Calculated properties

Crystal; System; Method; Result
W(NtBu)2(NMe2)2 adsorbed on bare Al(111); coverage 0.69 per nm², intact; rev-vdW-DF2; min. d(N–Al), adsorbate N to surface Al 2.04 Å
adsorbed CH₃CH(CH₃)NH₂ on Al-terminated Ni₂Al₃(101̄1); -; rev-vdW-DF2; "minimum bond length from adsorbed-species nitrogen to surface aluminum 2.07 Å; C–C bond distance in the adsorbate 1.52 Å; C–N bond distance in the adsorbate 1.50 Å"